## amorphous ternary oxide containing indium and zinc in a mole ratio of 1 to 3, O atom (bonded to 3 Zn; to 4 Zn without the defect; 2.60 Å from the defect) at interstitial H (charge +1; as a hydroxyl; nearest metals Zn at 2.3 Å, Zn at 2.4 Å, Zn at 2.5 Å, Zn at 2.8 Å and In at 3.3 Å)
LAK on r2SCAN geometries results
remark: such values missed their lab check; a learned potential made the glass; includes a lasting rearrangement of the glass
¹⁷O quadrupole coupling C_Q (eQV_zz/h): 4.67 MHz

## amorphous ternary oxide containing indium and zinc in a mole ratio of 1 to 5, Zn atom (bonded to 4 O; 3.37 Å from the defect) at interstitial H (charge -1; as H on metal; nearest metals Zn at 1.6 Å, Zn at 1.7 Å, Zn at 2.4 Å, Zn at 2.5 Å and In at 3.1 Å)
r2SCAN results
remark: such values missed their lab check; a learned potential made the glass; usually not the lowest form at this charge
C_Q (e²qQ/h) of ⁶⁷Zn: -9.7 MHz
η (EFG): 0.76

## pristine (111) facet of Rh, ordered monolayer of the sulfonic acid C4H10O3S (R-SO3H → RSO3* + ½ H2, R = butyl), 4.02 molecules per nm², 1 per cell
rev-vdW-DF2 results
number of gauche defects in the tails: 0 per cell
avg. no. of bonds to substrate: 3 per molecule
mean bond length between adsorbate O and surface Rh: 2.22 Å

## otherwise clean GaAs(001) surface in its c(4×4)α reconstruction, reaction Cl* + H* → HCl(g) (recombinative desorption) at the two atoms of one dimer (Ga-Cl and As-H), the dimer is the middle one of its block, 1.28 nm² cell
r2SCAN+rVV10 results
remark: not checked against measurements
reaction energy to the separated products: 1.12 eV
pre-desorption reaction energy (to adsorbed products): 0.82 eV
desorption energy of the gaseous product: 0.30 eV